First-principles data

* Pt(111) (clean surface), Ge atom (in GeH3; bonded to 3 H, and to Pt of the surface) of the adsorbed product of the step GeH4 → GeH3* + H*, adsorption density 0.94 nm⁻²: r2SCAN+rVV10 (remark: the program warned about the relaxation's electronic state; the product may have lower forms) germanium–hydrogen bond length 1.53 angstrom, Ge(adsorbate)-Pt(surface) bond distance 2.41 angstrom, z − z(top heavy atom of the adsorbate-free surface) 2.5 angstrom
* OH⁻-induced splitting of the Si–Si linkage in SiHF2-SiH3 (a molecular model of silicon) in water with N(CH3)4⁺ present, explicit solvation by 3 extra waters, 1 molar etchant in preassociated form, associative channel: ωB97M-V/SMD//B3LYP-D4 (remark: this method missed its lab check) effective activation Gibbs energy at 25 °C (maximum rise above the lowest preceding minimum, reactants included) 51.3 kJ/mol, log10(k_Eyring/s⁻¹) per bond at 25 °C with 1 mol/L pre-associated etchant 3.8
* Cl migration along the Σ5 (210)[001] symmetric tilt grain boundary in fcc Ag: r2SCAN meta-GGA (remark: this method missed its lab check) relative energy of substitutional Cl, referenced to the most stable Cl state there 0.00 eV, E(Cl_Ag + V_Ag pair) − E(most stable Cl state there) 0.17 eV, energy of the Cl interstitial/interstitialcy relative to the lowest-energy Cl configuration there 0.35 eV
* HfSiO4 (I41/amd), La-for-Hf substitution paired with a F-for-O substitution (LaHf–FO), charge -1, spin 1/2, about Cs symmetry, nucleus: F with 1 Si at 1.85 Å, 1 Hf at 2.37 Å and 1 La at 2.42 Å, part of the defect, 1.85 Å from the atom with the most spin: r2SCAN on HSE06 geometries (remark: this charge is never the stable one; in a test radical the isotropic part was over 25% off the all-electron value) isotropic ¹⁹F hyperfine coupling constant -6.35 MHz, anisotropic ¹⁹F hyperfine constant b (A∥ = a + 2b) 1.48 MHz
* Hf(NH2)I3(ad) → Hf(HI)(NH)I2(ad) on HfN(100) (Hf/N-terminated): RPBE//rev-vdW-DF2 (remark: this method puts whole depositions too far uphill) surface reaction energy ΔE, each adsorbate in its own cell 2.17 eV
* acid hydrolysis of the Si–N bond in the silicon nitride cluster model Si(NH2)2(OH)-NHSiH3 by H3O⁺ in aqueous solution, 1 explicit waters beyond the reactants, c(etchant) = 1 mol/L, associative: ωB97M-V/SMD//B3LYP-D4 (remark: this method missed its lab check; with so few waters the separated reactants lie too high, so the etchant seems too reactive) ΔE(IM3, adduct) relative to separated reactants -148.1 kJ/mol, electronic energy of the fourth transition structure (breaking of the Si–N bond) measured from the reactants at infinite separation -114.7 kJ/mol, E_elec(PC) rel. to isolated reactants -208.6 kJ/mol
* InGaZnO4 (amorphous, low density, 4.75 g/cm³), O atom (neighbours Ga at 1.85 Å (which has 4 O), Ga at 1.86 Å (4 O), Zn at 1.95 Å (3 O); 4.87 Å from the defect) at an O vacancy holding one H (charge 0; as H on metal; the missing O was bonded to 1 In and 3 Zn; nearest metals Zn at 1.8 Å, Zn at 1.9 Å, In at 2.1 Å, Zn at 2.3 Å and Zn at 3.4 Å): r2SCAN meta-GGA (remark: a learned potential made the glass; this form is never the stable one in HSE06) spin-up minus spin-down s-electron count in the atomic PAW sphere 0.007 electrons, np↑ − np↓ within the atomic PAW sphere 0.046 electrons
* Ga-Zn-O in the amorphous phase (Ga:Zn at. ratio 1:1), metal with a share of the trapped electrons at an O vacancy holding one H (charge -1; with two electrons trapped on metals): LAK ΔSCF on r2SCAN geometries (remark: not checked against measurements; a learned potential made the glass; some sites include a lasting rearrangement of the glass) site-to-site variation (1σ) in the Ga 2p core-level shift across the 29 sites where the atom in question is Ga 0.29 eV
* InN, Ti-for-In substitution (TiIn), +1 charge state, 1 × 10²⁰ defects per cm³, excluding phonon scattering by free carriers: HSE06 (partly with r2SCAN force constants) + T-matrix and Boltzmann transport (remark: the same calculation in r2SCAN missed its lab check on dopants that give free carriers; from a small supercell, whose images affect the defect strongly) average phonon-defect scattering rate at 0.5 THz due to the mass difference only 0.0060 ns⁻¹, average phonon-defect scattering rate at 1 THz due to the mass difference only 0.092 ns⁻¹, average phonon-defect scattering rate at 1.5 THz due to the mass difference only 0.45 ns⁻¹, average phonon-defect scattering rate at 2 THz due to the mass difference only 1.4 ns⁻¹, average phonon-defect scattering rate at 3 THz due to the mass difference only 13 ns⁻¹, average phonon-defect scattering rate at 4 THz due to the mass difference only 34 ns⁻¹
* AlN(10-10) slab whose top Al atoms each carry one NH2 and whose top N atoms each carry one H, reaction N-H* + AlH3(NEtMe2) → N-AlH2(NEtMe2)* + H2 (first ligand exchange), slab area 0.93 nm² per cell: r2SCAN+rVV10 E_HOMO − E_vac of the slab before the reaction step -5.28 eV, lowest unoccupied eigenvalue of the slab prior to the step (E_vac = 0) -1.14 eV, change in the supercell dipole moment along the outward surface normal from the pre-reaction surface to the TS -0.01 e Å
* amorphous Al2O3 with 7.2 OH groups/nm², surface O atom (bonded to H and Al, and to Ta of the adsorbate; donating an H bond to O; 0.6 Å below the adsorbate-free surface's top heavy atom) beside intact adsorbed Ta(NMe2)5, adsorption density 0.45 nm⁻²: HSE06 ΔSCF on r2SCAN+rVV10 geometries (remark: its lab check passed, but had no case like this; one small patch, and a learned potential made the glass; the surface is metastable, as it has a lower form; partly dissociated, with a bond stretched by over 18%; at best metastable, as a reacted form is lower; a bond of the surface opens) O 1s binding energy (referenced to the vacuum level of the adsorbate-free surface, calibrated to one measured line) 536.52 eV, O 1s binding energy shift relative to the substrate peak 0.53 eV
* tetragonal (P42/nmc) phase of ZrO2 doped with Pr on 6.25% of cation sites, with 1.56% of the O sites vacant for charge compensation, no applied stress, one SQS realization with cell contents Zr30Pr2O63: HSE06 on r2SCAN+rVV10 geometries (remark: not checked against measurements; 4f levels left out) offset of the highest occupied level from that of the polar Pca2_1 phase, aligned at the anions -0.07 eV, ΔE_CBM vs polar Pca21 phase (anion alignment) 0.63 eV